First-principles data

formula; symmetry; case; method; remark; result
tetragonal Ti5SiSb2H2; I4/mcm; -; r2SCAN meta-GGA; -; ΔHf -0.7 eV/atom
orthorhombic MgCd2FeSn2O8; P222_1; double counting: following, bands: pbesol, kelvin: 600; PBEsol+DMFT at 600 K, paramagnetic; -; "DMFT band gap in the paramagnetic phase 0.5 eV; largest long-time local moment (z component, paramagnetic DMFT) 3.87 μ_B"
BaSr2Mn2Si4O14; C2; -; r²SCAN+U; the magnetic order is undecided; "highest magnetic moment on any atom 3.33 μ_B; μ_0M_s 0.32 T; energy by which FM order is favored over the best competing order 0.0 meV per magnetic atom"
Mn3CuPo4; I-42m; (111) surface, no spin; r2SCAN meta-GGA; -; surface energy per unit area 0.3 J/m²
SF2; P42/mnm; -; HSE06 hybrid DFT; -; calculated VBM–CBM gap 2.5 eV
monoclinic ordered Hf0.5Ti2.5N2; C2/m; -; r2SCAN meta-GGA; -; calculated VBM–CBM gap 0.0 eV
monoclinic V3Si2O8; Pc; -; r²SCAN+U; -; "ρ 4.25 g/cm^3; decomposition energy (negative if stable) 26 meV atom⁻¹"
orthorhombic CrRu2; Cmcm; double counting: fixed, bands: pbesol, kelvin: 600; PBEsol+DMFT at 600 K with a fixed double counting; -; magnetic-ion contribution to the states at the poorer edge of the DMFT gap (0 if there is no gap or a wide band sets it) 0.00 %
orthorhombic CaNiN2; Pccm; -; r2SCAN meta-GGA; -; "highest magnetic moment on any atom 0.65 μ_B; μ_0M_s 0.00 T; modulus of the electron spin polarization P(EF) 0.00 %"
monoclinic In2CrO3; P2_1/c; -; the learned potential PET-OMATPES, at its own relaxed structure and not DFT's; -; "V0 (MLIP-relaxed structure) 13.75 Å³ per atom; MLIP formation energy (MLIP-relaxed structures) -1.720 eV/atom; formation energy with respect to competing phases, with relaxations and energies from the same ML interatomic potential 76 meV atom⁻¹"
orthorhombic ZrSiTe4; Cmc2_1; -; r²SCAN+rVV10; -; net magnetization 0.0 μB per atom
monoclinic Mo5Si2; C2/c; -; r2SCAN meta-GGA; -; "ρ 8.78 g/cm^3; decomposition energy (negative if stable) 41 meV atom⁻¹; atomisation energy per atom 5.66 eV/atom; total DOS at the Fermi energy 0.47 per eV per atom"
orthorhombic Li3MnGe4As2; Pmmn; -; r2SCAN meta-GGA; -; "highest magnetic moment on any atom 3.89 μ_B; μ_0M_s 0.00 T; modulus of the electron spin polarization P(EF) 0.00 %; energy by which FM order is favored over the best competing order -493 meV per magnetic atom"
Ga2TaO3; P21/c; -; r2SCAN meta-GGA; -; atomic volume 14 Å³ per atom
tetragonal IrO3; P4_2/mnm; -; r²SCAN+rVV10; -; ΔHf -0.6 eV/atom
triclinic Si3B4; P-1; -; r2SCAN meta-GGA; -; "ρ 2.34 g/cm^3; decomposition energy (negative if stable) 107 meV atom⁻¹; atomisation energy per atom 5.46 eV/atom; total DOS at the Fermi energy 0.18 per eV per atom"
GdScB4; P6/mmm; -; r2SCAN meta-GGA; -; atomic volume 11 Å³ per atom
monoclinic ScCr2Zn; C2; -; r2SCAN meta-GGA; -; "ρ 5.16 g/cm^3; decomposition energy (negative if stable) 240 meV atom⁻¹; atomisation energy per atom 3.08 eV/atom; total DOS at the Fermi energy 0.39 per eV per atom"
tetragonal CdAu2GeTe4; I-42m; -; r2SCAN meta-GGA; -; ΔHf -0.1 eV/atom
In2Ge3Sb2; Pm; no spin; r²SCAN+rVV10; -; atomic volume 30 Å³ per atom
BaLa3Mn4O12; I4/mmm; -; r2SCAN meta-GGA; -; net magnetization 0.8 μB per atom
BeB2C2; Cc; -; the RPA on formation and cohesion (on r²SCAN's orbitals); -; "random-phase-approximation (RPA) formation energy -0.17 eV/atom; RPA atomization energy per atom 5.89 eV/atom"
Sr3NiO5; P4/mmm; -; r²SCAN+U; -; "ρ 5.33 g/cm^3; decomposition energy (negative if stable) 35 meV atom⁻¹; total DOS at the Fermi energy 0.52 per eV per atom"
cubic Co3Ni; Pm-3m; -; r2SCAN meta-GGA; -; "highest magnetic moment on any atom 2.00 μ_B; μ_0M_s 1.71 T; modulus of the electron spin polarization P(EF) 66 %; energy by which FM order is favored over the best competing order 172 meV per magnetic atom"
monoclinic Al3TcO6; P2/c; -; r2SCAN meta-GGA; -; atomic volume 9 Å³ per atom
cubic Li2PtH6; Fm-3m; -; r2SCAN meta-GGA; -; "ρ 4.77 g/cm^3; decomposition energy (negative if stable) -44 meV atom⁻¹; atomisation energy per atom 2.96 eV/atom"
hexagonal Mn5FeGe3; P6_3/mcm; -; r2SCAN meta-GGA; -; "ρ 7.32 g/cm^3; decomposition energy (negative if stable) 69 meV atom⁻¹; atomisation energy per atom 3.71 eV/atom; total DOS at the Fermi energy 0.59 per eV per atom"
Si2Sb2Te; Cmc21; -; r²SCAN+rVV10; -; net magnetization 0.0 μB per atom
hexagonal MgVMo3N6; P-6c2; -; DFT (PBEsol); -; bulk elastic modulus 265 GPa
orthorhombic AlPO4; Cmmm; -; DD-RSH-CAM; -; calculated Eg^dir − Eg (DD-RSH-CAM) 0.00 eV
tetragonal Cs4(OCN)Cl3; I4mm; -; HSE06 hybrid DFT; -; calculated minimum vertical gap between the valence and conduction bands 5.59 eV
La3Ni; Cmcm; -; r2SCAN meta-GGA; the magnetic order is undecided; net magnetization 0.1 μB per atom